First-principles data

When the fcc Cu Σ5(310)[001] symmetric tilt grain boundary with substitutional Ta (0.20 nm² of GB area per Ta atom, stretched perpendicular to the GB plane at 0 K, in-plane lattice parameters fixed, bicrystal of 40 sites, 3.6 Å minimum width, GBs 12 Å apart, strain measured from the undoped bicrystal length, tension taken as positive) is calculated with PBEsol, the normal traction at 18% strain is 21.6 GPa, the normal traction at 21% strain is 22.7 GPa and the normal traction at 24% strain is 23.4 GPa.
We ran r²SCAN on Th substituting for Ir at the Σ5 (310)[001] symmetric tilt grain boundary in fcc Ir (one Th atom per 0.23 nm² of boundary, pulled along its normal at 0 K with the lateral lattice held, 44-site bicrystal 3.9 Å across at its narrowest with boundaries 14 Å apart, strain counted from the clean bicrystal's length, tension positive) (remark: not fully relaxed) and found that its normal traction at 13.5% strain is 16.4 GPa, its normal traction at 15% strain is 15.7 GPa and its normal traction at 21% strain is 16.3 GPa.
We ran PBEsol on a perfect crystal of L12 Al3Sc (pulled normal to (210) at 0 K with the lateral lattice held and no shear, in its smallest cell, which allows no slip, tension positive) and found that its normal traction at 18% strain is 14.9 GPa, its normal traction at 21% strain is 15.6 GPa, its normal traction at 24% strain is 16.0 GPa, its normal traction at 27% strain is 16.3 GPa, its normal traction at 30% strain is 16.5 GPa and its normal traction at 33% strain is 16.6 GPa.
We ran PBEsol on a perfect crystal of CsCl-type RuAl (pulled normal to (111) at 0 K with the lateral lattice held and no shear, in its smallest cell, which allows no slip, tension positive) and found that its normal traction at 0% strain is -0.1 GPa, its normal traction at 3% strain is 10.4 GPa, its normal traction at 6% strain is 18.1 GPa, its normal traction at 9% strain is 23.7 GPa, its normal traction at 12% strain is 27.6 GPa and its normal traction at 15% strain is 30.1 GPa.
We ran r²SCAN on the (103)[010] symmetric tilt grain boundary in C11b MoSi2 (pulled along its normal at 0 K with the lateral lattice held, 36-site bicrystal 3.2 Å across at its narrowest with boundaries 12 Å apart, 450 eV cutoff, strain counted from the clean bicrystal's length, tension positive) and found that its normal traction at 0% strain is -0.1 GPa, its normal traction at 3% strain is 12.7 GPa, its normal traction at 6% strain is 22.3 GPa, its normal traction at 9% strain is 28.3 GPa, its normal traction at 12% strain is 32.2 GPa and its normal traction at 13.5% strain is 33.6 GPa.
When a perfect crystal of C11b WSi2 (stretched perpendicular to the (112) plane at 0 K, zero lateral and shear strain, smallest unit cell, which cannot slip, positive values tensile) is calculated with RPBE, the normal traction at 0% strain is 0.1 GPa, the normal traction at 3% strain is 12.4 GPa, the normal traction at 6% strain is 21.4 GPa, the normal traction at 9% strain is 27.7 GPa, the normal traction at 12% strain is 31.3 GPa and the normal traction at 15% strain is 32.5 GPa.